DFT results

(110) face of molybdenum with 0.5 monolayer of atomic oxygen in a (2×1) superstructure on threefold-coordinated hollow sites, reaction Si2Cl6 → SiCl3* + SiCl3* (dissociative adsorption; SiCl3 = trichlorosilyl), lateral cell area of 1.12 nm²
functional: RPBE//r2SCAN+rVV10
remark: not checked against measurements
adsorption energy before reaction (negative if bound): 0.56 eV
reaction energy at the most stable site found, from separated reactants to product: -0.15 eV

rutile TiO2 with 1 La for Ti and 1 Sb for Ti in 16 formula units, lowest arrangement found, stress-free, space group P1, the ideal rutile cell's axes a ≤ b
functional: PBEsol on r2SCAN+rVV10 geometries
remark: not checked against measurements; the rutile cell is partly reconstructed; the rutile cell can't hold a distortion that may lower it
average a-axis dynamical effective charge of lanthanum: 4.44 e
bb component of the Born effective charge tensor averaged over La sites: 4.42 e
site-averaged BEC of La along c: 5.39 e
average a-axis dynamical effective charge of oxygen: -2.87 e
bb component of the Born effective charge tensor averaged over O sites: -2.90 e
site-averaged BEC of O along c: -3.40 e

Ta$_2$N (P-31m), interstitial sulfur diffusion, equilibrium site S in place of an ejected N, saddle of highest energy on the (001) in-plane path, S with 6 nearest Ta and 2 nearest N, host Ta moved off lattice sites
functional: r2SCAN
remark: rough, from a coarse k-mesh
V$_{rel}$: 14.6 Å^3

In-Zn-O in the amorphous phase (In:Zn at. ratio 2:1), O atom (bonded to 3 In and 1 Zn; 3.24 Å from the defect) at an O vacancy holding one H (charge +1; as H on metal; the missing O was bonded to 4 In; nearest metals In at 2.1 Å, In at 2.2 Å, In at 2.4 Å, In at 2.8 Å and Zn at 3.7 Å)
functional: HSE06 on r2SCAN geometries
remark: such values missed their lab check; a learned potential made the glass; the structure isn't a minimum in HSE06
C_Q(¹⁷O): -2.26 MHz

free-standing α-PbO$_2$-type (Pbcn) GeO$_2$(001) slab with 6 cation layers, orientation given in the axes of a 4.3 × 5.3 × 4.8 Å cell, both faces clean
functional: r2SCAN+rVV10
remark: not checked against measurements
surface excess stress parallel to the cell edge of length 4.30 Å (positive values indicate tension): -0.80 N/m
diagonal component of the surface stress tensor perpendicular to the 4.30 Å lattice vector (tension taken as positive): -5.67 N/m

diamond (C), substitutional sulfur paired with hydrogen in an interstitial position, μ$_{tot}$(q = +1) = 0 μB, μ$_{tot}$(q = 0) = 1 μB
functional: r2SCAN
generalized coordinate change ΔQ, charge states +1/0: 0.93 amu^½ Å
maximum atomic displacement between charge states +1 and 0: 0.12 Å

In-Ga-O in the amorphous phase (In:Ga at. ratio 1:5), In atom (bonded to 5 O; 3.98 Å from the defect) at an O vacancy holding one H (charge +1; as H on metal; the missing O was bonded to 1 In and 2 Ga; nearest metals Ga at 1.7 Å, Ga at 1.8 Å, In at 2.6 Å, Ga at 3.3 Å and In at 3.7 Å)
functional: r2SCAN
remark: not checked against measurements; a learned potential made the glass; without the cell's charged background, about 0.2 eV higher per unit of positive charge; with the core hole its sign may differ
initial-state chemical shift of the In 1s binding energy from its mean in the defect-free film: -0.43 eV
initial-state ΔBE(In 1s) vs. the same atom without the defect: -0.03 eV

amorphous In-Ga-Zn-O (In:Ga:Zn = 2:3:1), nearest metal to an H on metal at an O vacancy holding two H (charge 0)
functional: HSE06 on r2SCAN geometries
remark: such values missed their lab check; a learned potential made the glass; some sites include a lasting rearrangement of the glass
mean abs(C_Q) of ⁷¹Ga for 9 sites with Ga as that atom: 19.2 MHz
lower end of the range of unsigned ⁷¹Ga quadrupole couplings C_Q at 9 such gallium sites: 7.1 MHz
largest absolute ⁷¹Ga NQCC (C_Q) across 9 sites where that atom is Ga: 30.1 MHz
SD (1σ) of absolute ⁷¹Ga C_Q values (9 Ga sites): 7.0 MHz